DFT results

DFT-PBEsol gives the band of the Si-O stretch of OH bonded to Si (mixed with the bend of OH bonded to Si; motion of the slab's own bonds; 5 modes per cell) at the reacting site before the step O-SiMe3* + ZrCl4 → O-ZrCl3* + SiMe3Cl (earlier: SiMe3(NMe2) binds at O-H and loses NMe2 as HNMe2) on (101) surface of α-cristobalite SiO2 with 4.9 Q³ silanols/nm² (1.6 nm² cell) (remark: not checked against measurements) an IR intensity per cell with the field normal to the surface of 340 km/mol. DFT-PBEsol predicts that the band of the bend of GeH bonded to three Si (2 modes per cell) at the reacting site after the step H2O(g) → OH* + H* (at the two atoms of one dimer (bare Si and bare Ge)) on Si(001)-(2×1) surface terminated with hydrogen except at the reaction site (2.4 nm² cell) (remark: not checked against measurements; the product may have lower forms) has an IR intensity per cell with the field normal to the surface of 0.5 km/mol. rev-vdW-DF2 predicts that the band of the antisymmetric C-H stretch of CH3 bonded to N (the 3rd highest in wavenumber of 3 such; one mode per cell) at the reacting site after the step SiMe3(NMe2) → SiMe3* + NMe2* on bare (0001) facet of β-phase Si3N4 (1.5 nm² cell) (remark: not checked against measurements; the product may have lower forms) has an IR intensity per cell with the field normal to the surface of 2.8 km/mol. r2SCAN+rVV10 predicts that the band of the symmetric C-H stretch of CH3 bonded to Pt (2 modes per cell) at the reacting site after the step Pt(MeCp)Me3 → Pt(MeCp)Me2* + Me* on (2×2)-O/Ru(0001), 0.25 ML in hcp hollow sites (1.0 nm² cell) (remark: not checked against measurements; the product may have lower forms) has an IR intensity per cell with the field normal to the surface of 8.1 km/mol. rev-vdW-DF2 gives the band of the O-H stretch of OH bonded to two Hf (one mode per cell) at the reacting site before the step O-H* + HfCl4 → O-HfCl3* + HCl on amorphous HfO2 surface with 6.7 OH groups per nm² (1.2 nm² cell) (remark: not checked against measurements; one small patch, and a learned potential made the glass) an IR intensity per cell with the field normal to the surface of 39 km/mol. DFT-PBEsol predicts that the band of the bend of OH bonded to Al and In (one mode per cell) at the reacting site before the step O-H* + O-AlMe2* → (O)2AlMe* + CH4 (earlier: AlMe3 monomer binds at O-H and loses Me as CH4) on amorphous InGaZnO4 surface with 6.9 OH groups per nm² (1.2 nm² cell) (remark: not checked against measurements; one small patch, and a learned potential made the glass; rough, from few k-points) has an IR intensity per cell summed over both in-plane directions of 58 km/mol. r2SCAN+rVV10 gives the band of the rock of CH3 bonded to C (mixed with the bend of OH bonded to two Al; 5 modes per cell) at the reacting site after the step Ru(dmbd)(CO)3 → Ru(dmbd)(CO)2* + CO (dmbd = 2,3-dimethylbutadiene) on hydroxylated (0001) surface of α-Al2O3 at a bridging OH coverage of 15.3 nm⁻² (1.4 nm² cell) (remark: not checked against measurements; the product may have lower forms) an IR intensity per cell with the field normal to the surface of 26 km/mol.